transition-state theory on RPBE//r2SCAN+rVV10 gives the reaction O-H* + BCl3 → O-BCl2* + HCl (first ligand exchange) on (OH + H)/Si(100)-(2×1) at one pair per dimer with all OH along the same edge of the row (1.18 nm² cell) (remark: r2SCAN+rVV10 missed its lab check on barriers) a log10 reaction rate (s⁻¹ per free site, from the gas, 1 Torr, 200 °C) of -8.9, a log10 reaction rate (s⁻¹ per free site, from the gas, 1 Torr, 300 °C) of -7.2 and a log10 reaction rate (s⁻¹ per free site, from the gas, 1 Torr, 400 °C) of -6.0.

transition-state theory on HSE06-D3(BJ)//r2SCAN+rVV10 with a CCSD(T) cluster correction predicts that the etch step (*O)3SiF + CH2F2(g) → (*O)2SiF2 + *OCH2F (CH2F2 breaking the Si-O back bond) on OH-functionalized amorphous SiO$_2$ at 4.1 OH/nm² (at the Si that starts bonded to F at 1.58, O at 1.60, O at 1.61 and O at 1.63 Å, whose 1.63 Å bond breaks, 1.45 nm² cell) (remark: r2SCAN+rVV10 missed its lab check on barriers; a lower path may exist; one patch of a glass that a learned potential made; one site of one small amorphous model; the reference surface relaxed to a lower form; the surface is metastable, as it has a lower form) has a log10 reaction rate (s⁻¹ per free site, from gas, 1 Torr, 25 °C) of -39.9, a log10 reaction rate (s⁻¹ per free site, from gas, 1 Torr, 250 °C) of -21.9, a log10 reaction rate (s⁻¹ per free site, from gas, 1 Torr, 600 °C) of -12.1, a log10 of the rate constant in s⁻¹ for reaction from the adsorbed state at 25 °C of -35.0, a log10 of the rate constant in s⁻¹ for reaction from the adsorbed state at 250 °C of -14.8 and a log10 of the rate constant in s⁻¹ for reaction from the adsorbed state at 600 °C of -4.0.

transition-state theory on rev-vdW-DF2//r2SCAN+rVV10 gives the reaction P(SiH3)3(g) + Cl* → P(SiH3)2* + SiH3Cl(g) (exchange with a surface group; the two bonds swap partners) at a surface Ge atom next to Si on chlorine-covered silicon (001) 2×1 surface (2.36 nm² cell) (remark: not checked against measurements) a base-10 logarithm of the per-site rate (s⁻¹, per free site) of barrier crossing from the gas at 1 Torr and 400 °C of -6.9, a base-10 logarithm of the per-site rate (s⁻¹, per free site) of barrier crossing from the gas at 1 Torr and 600 °C of -5.6, a base-10 logarithm of the per-site rate (s⁻¹, per free site) of barrier crossing from the gas at 1 Torr and 800 °C of -4.7, a base-10 logarithm of the per-site rate (s⁻¹, per free site) of barrier crossing from the gas at 1 Torr and 1000 °C of -4.1, a log10 of the rate constant in s⁻¹ from the adsorbed state at 400 °C of 2.4 and a log10 of the rate constant in s⁻¹ from the adsorbed state at 600 °C of 4.0.